Computed values

clean Si(001)-(2×1) surface, band of the Ge-Si stretch of SiH bonded to two Cl and Ge (one mode per cell) at the reacting site after the step SiH2Cl2(g) → SiHCl2* + H* (at the two atoms of one dimer (bare Ge and bare Ge)), 2.4 nm² cell; GGA-PBEsol (remark: not checked against measurements; the product may have lower forms); out-of-plane IR intensity per cell: 0.1 km/mol
(0001) face of beta-Si3N4 bearing 6.0 chlorine atoms and 6.0 NH groups per square nanometer, etch step (*N)SiCl3 + HF(g) → *NH + SiCl3F(g) (HF breaking the last Si-N back bond; once the site has reacted with 2 HCl), 1.50 nm² cell; RPBE//r²SCAN+rVV10 (remark: not checked against measurements; includes the strain of a crowded layer); adsorption energy ΔE_ads of the unreacted species (more negative = more strongly bound): 0.15 eV; energy of the separated products relative to the separated reactants: -2.44 eV; final-state energy relative to the separated reactants (products still adsorbed): -2.27 eV; desorption energy E_des of the volatile product: -0.18 eV
gas-phase H2O activation by CoCl2 through oxidative addition to yield CoH(OH)Cl2; CCSD(T)//ωB97X-D3(BJ) (remark: the same calculation in ωB97M-V missed its lab check on transition metals' reaction enthalpies; a large T1 diagnostic; a species has a lower, rearranged form); 298 K reaction enthalpy: 196.8 kJ mol⁻¹
diamond-cubic Ge [Fd-3m], C on Ge's site next to S on Ge's site, in its lowest form at each charge; DD-r²SCAN; charge-state +1 relaxation volume, Fermi level pinned to the valence band edge: -16.1 Å^3; Ω_rel for q = +1 with EF at the conduction-band minimum: -8.4 Å^3; formation energy shift per percent of tensile biaxial (001) strain, q = +1, at EF = EV: 97 meV/%; dE_f/dε for uniaxial stress ∥ [110] (ε > 0 in tension, q = +1, EF = E_VBM, min. over orientations): -16 meV/%; upper limit over orientations of the formation energy vs. tensile strain slope, uniaxial stress along [110], charge +1, Fermi energy at the valence band edge: 110 meV/%
amorphous ternary oxide containing indium and zinc in a mole ratio of 2 to 1, O atom (bonded to 2 In and 2 Zn; 3.16 Å from the defect) at interstitial H (charge -1; as H on metal; nearest metals Zn at 1.7 Å, In at 1.9 Å, In at 2.7 Å, In at 3.1 Å and In at 3.2 Å); r²SCAN (remark: such values missed their lab check; a learned potential made the glass; usually not the lowest form at this charge; the sign means little, as η is near 1); C_Q(¹⁷O): 2.06 MHz; ηQ: 0.98
MoO2I2 adsorbed on Mo(321) precovered with 16.2 B per nm², 1.11 nm² cell; rev-vdW-DF2 (remark: it may split as it lands; the search may have missed a lower arrangement of the layer); maximum Mo-O bond length within the adsorbate: 2.13 angstrom
GaN, Mg_Ga-Mg_Ga pair, charge -1, spin 1/2, about Cs symmetry, nucleus: Mg with 4 N at 2.00 to 2.14 Å, part of the defect, 2.14 Å from the atom with the most spin; DD-PBE0 on HSE06 geometries; CQ(²⁵Mg): 13.7 MHz; Voronoi spin population of the atom: 0.016 electrons
aqueous conversion of [Bi(C2H8N2)(OH)(H2O)4]²⁺ (distorted pentagonal bipyramidal, singlet, ligand bound by 2 amine N) to [Bi(C2H8N2)(OH)(H2O)2]²⁺ (square pyramidal, singlet, ligand bound by 2 amine N), balanced by liquid water; ligand, in any protonation state: ethylenediamine; LC-ωPBE-D3(BJ)/SMD//B3LYP-D4 with no outer waters (remark: not checked against measurements); standard ΔG at 25 °C: -20.4 kJ mol⁻¹
bixbyite In2O3 [Ia-3], point defect Ru_In, on the In site with 6 O neighbours at a mean 2.18 Å, net spin 3 μB at charge +2 and 2 μB at charge +1; r²SCAN (remark: such values missed their lab check); relaxation energy in charge state +2, from the equilibrium geometry of charge state +1: 0.61 eV; HR factor, q = +2, starting at the q = +1 geometry: 12; effective phonon frequency ħΩ for charge state +2 in the +2/+1 configuration coordinate diagram: 43 meV; relaxation energy in charge state +1, from the equilibrium geometry of charge state +2: 0.60 eV; HR factor, q = +1, starting at the q = +2 geometry: 12; effective phonon frequency ħΩ for charge state +1 in the +2/+1 configuration coordinate diagram: 42 meV
Si3H8 adsorbed on Si-terminated tetragonal MoSi2(112) precovered with 5.6 I per nm², 1.24 nm² cell; rev-vdW-DF2 (remark: the surface itself rearranges; the search may have missed a lower arrangement of the layer); q_Bader(ads): -0.04 e; Δφ on adsorption: 0.05 eV; wavenumber of the stiffest harmonic adsorbate mode: 2169 cm-1
monoclinic HfO2 [P21/c], C on O's site next to Sc on Hf's site, charge +1, spin 1, on the O site with 3 Hf at a mean 2.08 Å, about C1 symmetry, nucleus: Sc with 6 O at 2.06 to 2.19 Å and 1 C at 2.31 Å, part of the defect, 2.31 Å from the atom with the most spin; PBEsol on HSE06 geometries (remark: not checked against measurements; the ground state is unsure); nuclear quadrupole coupling constant of ⁴⁵Sc: 15.5 MHz
rutile GeO2, point defect V_O, net spin 1 μB at charge +1 and 0 μB at charge 0; HISS (remark: one charge is never the lowest (negative U); such values missed their lab check); relaxation energy in charge state +1, from the equilibrium geometry of charge state 0: 1.60 eV; HR factor, q = +1, starting at the q = 0 geometry: 40; effective phonon frequency ħΩ for charge state +1 in the +1/0 configuration coordinate diagram: 35 meV; relaxation energy in charge state 0, from the equilibrium geometry of charge state +1: 1.39 eV; HR factor, q = 0, starting at the q = +1 geometry: 32; effective phonon frequency ħΩ for charge state 0 in the +1/0 configuration coordinate diagram: 37 meV
a single Ga adatom on Co(0001); r²SCAN+rVV10 (remark: this method missed its lab check on metal adatoms); adsorption energy relative to the free atom (negative = bound): -3.453 eV
CaF2 [Fm-3m], point defect K_i, in the growth that favours it most, with chemical potentials relative to the elements of 0 eV for K; r²SCAN with HSE06 band edges (remark: a lower state may be missing; not checked against measurements); formation energy at the VBM for charge state +1: -4.34 eV; formation energy at the VBM for charge state -1: 13.58 eV; formation energy for EF in the middle of the band gap: 0.38 eV
gas-phase ligand-exchange reaction TiBr4 + GeH4 → TiHBr3 + GeH3Br; transition-state theory with Eckart tunneling on ωB97M-V//ωB97X-D3(BJ) (remark: not checked against measurements); log10 of the ratio of reaction rate to collision rate at 100 °C in the high-pressure limit: -22.5; log10 of the ratio of reaction rate to collision rate at 200 °C in the high-pressure limit: -18.4; log10 of the ratio of reaction rate to collision rate at 300 °C in the high-pressure limit: -15.8; log10 of the ratio of reaction rate to collision rate at 400 °C in the high-pressure limit: -13.9
rutile (TiO2), point defect Os_Ti, charge 0, spin 1, about D2h symmetry, nucleus: Os with 6 O at 1.95 to 2.01 Å, part of the defect and with the most spin; PBEsol on HSE06 geometries (remark: transition-metal guests' couplings missed their lab check; much of the isotropic part may be the PAW potential's error; the PAW potential made test molecules' isotropic parts too large; the orbital term is left out, and may be large; the isotropic part lacks core polarization); isotropic part of the ¹⁸⁹Os hyperfine tensor: -211 MHz
α-Al2O3 [R-3c], point defect Ta_i, net spin 2 μB at charge -1 and 1 μB at charge -2, in a metastable form at charge -2; DD-r²SCAN (remark: one charge is never the lowest (negative U); the spin is unsure; such values missed their lab check); FWHM at 0 K of the luminescence from hole capture by a centre of charge -2: 0.67 eV
Si vacancy near the interface of nitrided SiO2 on Si(110), 8.4 Å into the Si from interface 1, at a site bonded to 4 Si; HSE (remark: one site in one model; this method missed its lab check); U_eff = E(q+1) + E(q−1) − 2E(q) at q = +1: 0.16 eV; U_eff = E(q+1) + E(q−1) − 2E(q) at q = 0: 0.69 eV; U_eff = E(q+1) + E(q−1) − 2E(q) at q = -1: 0.06 eV
TiTaN2 [I41/amd], Pd_i migration, an ordered alloy; r²SCAN; Q_Bader(Pd), lowest-energy state: -0.06 e; Pd magnetic moment in the lowest-energy configuration: 0 μ_B; relaxation volume in the lowest-energy state: 25.0 Å^3; d_min(Pd-N) in the lowest-energy configuration: 1.98 angstrom; d_min(Pd-Ti) in the lowest-energy configuration: 2.22 angstrom
Ge-Ge bond cleavage in GeH2(GeH3)-GeH3 (a cluster model of germanium) by OH⁻ in aqueous solution, 1 further explicit water, etchant at 1 mol/L, direct path with no adduct; r²SCAN-D4/SMD//B3LYP-D4 (remark: this method missed its lab check; no saddle was found, so a constrained structure stands in for it; with so few waters the separated reactants lie too high, so the etchant seems too reactive); Gibbs energy at 25 °C of transition state 1 (Ge–O formation with Ge–Ge scission) with respect to the infinitely separated reactants: 65.9 kJ mol⁻¹
Rh(CH2CHCH2)3* + O* → Rh(CH2CHCH2)2(CH2CHCH)* + OH* step on the (100) surface of Rh; r²SCAN+rVV10//rev-vdW-DF2 (remark: the same calculation in rev-vdW-DF2 missed its lab check; a bond is so stretched that an adsorbate may be little more than its pieces; the barrier may be far too high, as the path may not begin at the reactant's lowest pose); activation energy relative to the separately adsorbed reactants: 1.01 eV
diffusion of the interstitial C along the Σ7 (321)[-111] symmetric tilt grain boundary in CsCl-type RuAl; GGA-PBEsol (remark: not checked against measurements); [-111] migration barrier: 1.66 eV; [1-45] migration barrier: 2.27 eV; lowest activation energy for migration along the boundary minus that in the bulk: -0.07 eV; migration barrier in the easiest direction minus the bulk's, plus the segregation energy: -1.29 eV
reaction Ru(cymene)(chd)* → Ru(cyclo[C(CH(CH2)(CH3))CHCHC(CH3)CHCH])(chd)* + H* on Ru(10-15) precovered with 0.6 cymene per nm², 1.69 nm² cell, chd: 1,3-cyclohexadiene, cymene: p-cymene; RPBE//rev-vdW-DF2 (remark: the search may have missed a lower arrangement of the layer); energy of the activated complex relative to the reactant in the gas phase: -0.12 eV; change in transition-state energy from the clean surface, with both energies relative to the gas: 0.92 eV
neutral hydrolysis in water of the Sc–O bond in the Sc silicate cluster model Sc(OH)2(H2O)–OSi(OH)3, 3 further explicit waters, in pure water, hydrolysis; ωB97M-V/C-PCM//B3LYP-D4 (remark: this method missed its lab check; the metal has fewer neighbors than in many solids, so may react far more easily than its film; the metal may hold too few waters; ωB97M-V's barriers on metals are below measured ones; forms with a further bridge, which can be much lower, were left out); Gibbs free energy barrier at 25 °C (largest rise from the reactants or any preceding minimum): 55.0 kJ mol⁻¹; log10 of the pseudo-first-order Eyring rate constant per bond in s⁻¹ at 25 °C in pure water: 3.2
elementary step SiH2I2* → SiH2I* + I* on NbSi2(10-12) (Si termination) with CH3O pre-adsorbed at 7.8 per nm², 1.53 nm² cell; rev-vdW-DF2 (remark: this method missed its lab check on clean surfaces' barriers; the surface itself rearranges; the layer rearranges into a higher form than its reference, and a lower one may exist; an adsorbed state may be short-lived; the saddle has no imaginary mode on a rigid slab); ETS − E(separately adsorbed products): 2.08 eV
amorphous oxide with a metal composition of In:Ga:Zn = 2:1:1, In atom (bonded to 6 O; 3.58 Å from the defect) at an O vacancy with one H 2.3 Å away (charge -1; as H on metal; the missing O was bonded to 1 In, 1 Ga and 1 Zn; the metals nearest to the vacant site are Ga at 1.6 Å, In at 1.8 Å, Zn at 2.6 Å, Zn at 2.9 Å and Ga at 3.4 Å); r²SCAN (remark: not checked against measurements; a learned potential made the glass; metals trap two of the electrons, and in HSE06 such forms are almost never as stable as charge +1; without the cell's charged background, about 0.2 eV higher per unit of positive charge; with the core hole its sign may differ); In 1s binding energy shift in the initial-state approximation, relative to the In mean in the pristine film: -0.26 eV; initial-state In 1s core-level binding energy shift relative to the same atom in the defect-free structure: -0.09 eV
polar orthorhombic (Pca2_1) Hf0.5Zr0.5O2, Ca on 3.12% of cation sites, compensating O vacancies on 1.56% of O sites, uncompensated O vacancies on 1.56% of O sites, stress-free, one quasi-random Zr16Hf15CaO62 cell; r²SCAN+rVV10 (remark: not checked against measurements); mean static relative permittivity at constant strain: 23.6; average ion-clamped dielectric constant ε∞: 5.02; low-frequency dielectric constant along [100], the long axis, at constant strain: 20.7; ε22(0), electronic plus ionic, at fixed strain: 25.0; εc at fixed strain (static, polar axis): 25.1
As-doped CdTe (F-43m, 4.5×10²⁰ cm⁻³, 3.12% of Te sites substituted), periodic array of neutral dopants, at the undoped r2SCAN+rVV10 lattice, no spin-orbit coupling; TASK on r²SCAN geometries (remark: the same calculation in HSE06 missed its lab check); theoretical host band gap change from the same number of free holes alone (jellium countercharge, no dopant atoms): 0.016 eV; increase in the absorption threshold energy on adding the same number of holes to the undoped host in jellium: 0.257 eV; m*h,opt of the undoped host at matched carrier density with jellium compensation: 0.622 m0; unscreened plasma energy of the undoped host at the same hole concentration with a jellium background: 1.00 eV
reaction Ir(MeCp)(chd)* → Ir(cyclo[C(CH2)CHCHCHCH])(chd)* + H* on Ir(211) precovered with 7.7 CO per nm², 1.82 nm² cell, chd: 1,3-cyclohexadiene; optB88-vdW//rev-vdW-DF2 (remark: the same calculation in rev-vdW-DF2 missed its lab check on clean surfaces' barriers; it binds differently on the clean surface); change in transition-state energy from the clean surface, with both energies relative to the gas: 2.21 eV
H atom elimination from SbH2(NiPr2) upon gas-phase electron capture to leave the SbH(NiPr2)⁻ anion; ωB97M-V//ωB97X-D3(BJ) (remark: not checked against measurements); thermodynamic energy threshold E_thr at 0 K: 1.46 eV
loss of one H atom from adsorbed CH2CHCH2O to the Ni(111) surface, leaving CH2CHCHO* and H*; harmonic transition-state theory on r²SCAN+rVV10//rev-vdW-DF2 (remark: the same calculation in rev-vdW-DF2 missed its lab check on barriers); log10 of the forward rate constant in s⁻¹ at 200 °C: 8.2; log10 of the forward rate constant in s⁻¹ at 300 °C: 9.1; log10 of the forward rate constant in s⁻¹ at 400 °C: 9.7; common logarithm of the rate constant of the back reaction in s⁻¹ per site, at 300 °C and unit coverages: 5.5
parallel-plate capacitor of wurtzite-type AlN(0001) with both V(111) plates grounded, 8 cation planes thick, bcc V strained to fit the film, abrupt single-domain model, at the interface that the polarization points away from; r²SCAN+rVV10 (remark: not checked against measurements; an electrode reconstructed); film–electrode spacing, measured from the outermost cations to the first electrode plane: 2.29 angstrom; first-layer buckling of the electrode: 0.33 angstrom; net Bader charge on the half of the electrode adjacent to the interface: 4.53 e/nm²; Bader atomic charge averaged over the film's outermost N atoms: -2.22 e; max. height of film N above the film's terminating cation layer: 0.68 angstrom